## HfTi3Pt18In2 [I4mm, tetragonal]
OFR2 results
remark: doubtful: it includes the strain energy of another functional's geometry
formation energy referenced to the P4/mmm phases of Ti2Pt9In and Hf2Pt9In: 2.787 meV/atom

## ScGe [Pnma], neutral Ge interstitial, 32-atom cell, Sc-rich
DFT (r2SCAN) results
defect formation energy: 5.2 eV